DFT results

HSE predicts that Li4SeS in P4/mmm (remark: doubtful: it includes the strain energy of another functional's geometry) has an E_mix (ref. Li2Se and Li2S, both Fm-3m) of 6.759 meV atom⁻¹.